First-principles data

Compound & Space group & Theory & Calculated band gap [eV] & experimental value \\
\hline
rhombohedral GdAuAl$_{4}$Ge$_{2}$ & R$\bar{3}$m & PBEsol+SOC & 0.0 & - \\
cubic TiS$_{2}$ & Pa$\bar{3}$ & HSE06+D3(BJ) & 0.0 & TiS2 (CdI2 type, P-3m1): band gap 0.3 eV (single crystal) \\